DFT results

crystal & space group & case & functional & remark & result \\
\hline
ZrTi2O6 & C2 & +0.75% biaxial strain in the (100) plane & LDA & doubtful & hole mass (harmonic mean over directions) 1.712 m_e \\
trigonal SbTaC$_2$ & #156 & - & optB88-vdW & - & density of states within about 0.2 eV of the Fermi level 0.437 states/eV per atom \\
PbGeSi14 & P-42m & +1.6% uniaxial strain along [001], other dimensions held & GFN1-xTB (tight binding) & - & calculated band gap 0.0 eV \\
tetragonal Mg$_2$Co$_3$Ni$_3$C$_2$ & #115 & - & RPBE & - & volume 11 Å³/atom \\
monoclinic ordered Na$_{0.5}$Li$_{0.5}$PSe$_2$ & #8 & same cell size and shape as NaLiAs$_2$Se$_4$ & HSE06@PBE & - & calculated band gap 0.6 eV \\
ordered GaSe$_{0.5}$S$_{0.5}$ & - & nanosheet & PBE0@PBE & - & calculated smallest direct gap 4.249 eV \\
cubic Laves phase Be$_2$Ta & - & P = 3 GPa & PET-OMAD-S (machine-learned potential) & - & lowest optical phonon at the zone centre (negative if imaginary) 164.0 cm⁻¹ \\
orthorhombic Mg$_3$CoF$_8$ & #65 & - & PBEsol & - & longest distance from F to its first shell of neighbours 2.044 Å \\